[DFT-PBE] tin diselenide, 2D form: electron affinity = 5.48 eV
[DFT-PBE] gallium(II) sulfide, 2D form, +3% in-plane uniaxial strain perpendicular to the shortest lattice vector: electron affinity = 4.16 eV
[DFT-PBEsol] VReS4, sheet: electron affinity = 4.37 eV
[DFT-PBE] BiAsSeTe2, 2D form, with the lattice vectors of BiInSeTe2 (remark: doubtful): electron affinity = 4.94 eV
[DFT (LDA)] indium monotelluride, 2D form: electron affinity = 3.98 eV
[DFT-PBEsol] HfTiS4, sheet: electron affinity = 5.69 eV
[DFT-PBE] W2MoS3Se3, 2D form (remark: doubtful): electron affinity = 3.70 eV
[DFT-PBE] ordered GaTe0.5Se0.5, 2D form, uniaxial Δa/a0 = -1%, with a the shortest lattice vector (remark: doubtful): electron affinity = 4.30 eV